DFT results

formula; symmetry; case; functional; E_form [eV per atom]
ReGa2Ge; P42nm; no spin; PBE; -0.08